With PET-OMat-S (machine-learned potential), we obtain for tetragonal barium thioaluminate [I422, No. 97] (remark: without LO-TO splitting) a highest optical phonon frequency at Γ of 498 cm^-1. With GGA-PBEsol, we obtain for orthorhombic CuGaSTe [I2$_{1}$2$_{1}$2$_{1}$, No. 24] (remark: without LO-TO splitting) a highest optical phonon frequency at Γ of 297 cm^-1. Calculations on trigonal Cd$_{2}$OS [P3m1, No. 156] with GGA-PBEsol (remark: without LO-TO splitting) yield a highest optical phonon frequency at Γ of 412 cm^-1. With GGA-PBEsol, we obtain for cubic LiCa$_{4}$P$_{3}$N$_{6}$ [Im-3m, No. 229] (remark: without LO-TO splitting) a highest optical phonon frequency at Γ of 1160 cm^-1. With HSE, we obtain for tetragonal IrPt$_{2}$Pd [P4/mmm, No. 123] (with the lattice vectors of CoPt$_{2}$Pd) (remark: without LO-TO splitting) a highest optical phonon frequency at Γ of 210 cm^-1. With r²SCAN, we obtain for rhombohedral In$_{4}$Al$_{4}$PAs$_{7}$ [R3m, No. 160] (remark: without LO-TO splitting) a highest optical phonon frequency at Γ of 437 cm^-1. With GGA-PBEsol, we obtain for rhombohedral rhenium diboride [R-3m, No. 166] (remark: without LO-TO splitting) a highest optical phonon frequency at Γ of 888 cm^-1. With r²SCAN, we obtain for orthorhombic ZnCd$_{3}$Se$_{2}$Te$_{2}$ [Cmm2, No. 35] (remark: without LO-TO splitting) a highest optical phonon frequency at Γ of 180 cm^-1.